First-principles data

Ta$_3$Ge$_2$(100) slab [P4/mbm], 6.8 Å thick film by r2SCAN+SOC → electron work function 4.48 eV
CoPt$_3$Ni$_2$(100) slab [C2/m], 19.4 Å thick film by PBEsol → electron work function 5.37 eV
L21 TiCo$_2$Al(110) slab, 6.1 Å thick film by PBEsol → electron work function 4.61 eV
Nb$_2$VMo(110) slab [Fm$\bar{3}$m], 11.2 Å thick film by HSE06 → electron work function 4.67 eV
MgPd$_5$Zn$_2$(100) slab [I4/mmm], 10.2 Å thick film by PBEsol → electron work function 4.60 eV
BaAu$_3$Si(100) slab [I4mm], 9.3 Å thick film by HSEsol+SOC → electron work function 3.66 eV
Au$_4$Ag$_3$In$_2$, (001) slab, around 8 Å in thickness, indices relative to the ordered structure's axes, outermost Ag exchanged for Sn by PBEsol → electron work function 4.63 eV
LaFe2Si, (11-20) film, about 8 Å thick (on the ordered crystal's own axes), with Ni for the outermost Fe by r2SCAN (remark: doubtful) → electron work function 3.52 eV
Ca2LaNi [P4mm], (110) surface, 7.5 Å film by PBEsol → electron work function 2.91 eV
Ti$_2$TaGe(110) slab [P4/mmm], 9.4 Å thick film by PBEsol → electron work function 4.53 eV
TaNiAl$_2$, (110) slab, around 8 Å in thickness, indices relative to the ordered structure's axes, outermost Al exchanged for Ti by optB88-vdW → electron work function 4.63 eV
MoRu$_2$, (0001) slab, thickness ≈ 13 Å, Co substituted for the outermost Ru by LDA (remark: doubtful) → electron work function 4.70 eV
Ba2Ag2Sn, (010) film, about 13 Å thick (on the ordered crystal's own axes), with Au for the outermost Ag by HSE12 (remark: doubtful) → electron work function 2.81 eV
Sc$_6$Al$_2$O(111) slab [Fm$\bar{3}$m], 10.1 Å thick film by r2SCAN+rVV10 → electron work function 3.94 eV
TaPtSe5 [Cmcm], sheet, 2 layers by r2SCAN (remark: doubtful) → electron work function 5.58 eV
BaMg$_2$Ag$_2$Ga$_2$(10$\bar{1}$1) slab [R$\bar{3}$m], 3.9 Å thick film by PBEsol → electron work function 3.59 eV
MgAu$_8$Ga$_2$(001) slab [C2/m], 12.4 Å thick film by HSE06 → electron work function 4.58 eV
Y$_5$HfN$_6$(010) slab [C2/m], 15.2 Å thick film by HSE06 → electron work function 2.53 eV
Ag$_2$TcBr$_6$ [R$\bar{3}$], free-standing 2D crystal, 2 monolayers by HSE03 → electron work function 6.42 eV
La2AlSi [Amm2], (010) surface, 9.0 Å film by HISS+SOC → electron work function 3.10 eV
Sr$_5$Ca$_2$(001) slab [C2/c], 5.3 Å thick film by r2SCAN → electron work function 2.50 eV
Ti$_2$RuSi$_2$, (100) slab, around 9 Å in thickness, indices relative to the ordered structure's axes, outermost Ti exchanged for V by rev-vdW-DF2 → electron work function 4.82 eV
NbWMo(001) slab [C2/m], 9.0 Å thick film by HSE06 → electron work function 3.02 eV
Ag$_2$ZnIn(100) slab [I4/mmm], 8.3 Å thick film by HSE06 → electron work function 4.22 eV